Computed values

Calculations on ScGeO2(BO3) in Pnnm with r2SCAN meta-GGA yield a heat of formation of -2.58 eV/atom.
With r2SCAN meta-GGA, we obtain for RuNaO3 in No. 148 a heat of formation of -1.41 eV/atom.
With r2SCAN meta-GGA, we obtain for Mg2Sc2O5 in Pbam a heat of formation of -3.36 eV/atom.
With r2SCAN meta-GGA, we obtain for Bi3Mg5Ca in No. 149 a heat of formation of -0.44 eV/atom.
Calculations on Ge3Se4 in No. 11 with r²SCAN+rVV10 yield a heat of formation of -0.21 eV/atom.
With r²SCAN+rVV10, we obtain for SnBe2Ag2S5 in No. 5 a heat of formation of -0.63 eV/atom.
With r2SCAN meta-GGA, we obtain for Hf2CoLaN4 in No. 12 a heat of formation of -1.35 eV/atom.
With r2SCAN meta-GGA, we obtain for Ta2NdRbO6 in No. 8 a heat of formation of -2.94 eV/atom.
Calculations on Zn2VO(PO4)2 in I4cm with r²SCAN+U yield a heat of formation of -2.32 eV/atom.
With r2SCAN meta-GGA, we obtain for CdTh4YAs4 in No. 87 a heat of formation of -1.26 eV/atom.
Calculations on MoGa2BaS6 in No. 2 with r2SCAN meta-GGA yield a heat of formation of -1.18 eV/atom.
With r2SCAN meta-GGA, we obtain for TaTiN3 in No. 73 a heat of formation of -1.42 eV/atom.